{"formula": "BiInTe (bismuth indium telluride)", "sg": "Pnma", "case": "(100) slab, InTe termination above Bi, from the bulk band edges", "xc": "HSE06", "ionization energy [eV]": 5.42}